DFT results

CdPb3S4 (Pmmm, no. 47) was studied in DFT-r2SCAN, where its average volume per atom equals 25 Å³/atom. CN (Pnnm, no. 58) ((010)-plane biaxial strain: -3%) was studied in HISS, where its average volume per atom equals 6 Å³/atom.